Calculated properties

| compound | space group | method | result |
|---|---|---|---|
| FeCoOsSi | #216 | DFT (r2SCAN) | ρ 11.41 g/cm^3; cohesive energy per atom 5.83 eV atom⁻¹; N(EF) 0.189 per eV per atom |
| Tl2HgTe2 | #14 | r2SCAN+rVV10 | ρ 8.28 g/cm^3; E_hull (compound itself excluded from the hull) 35 meV per atom; cohesive energy per atom 2.33 eV atom⁻¹ |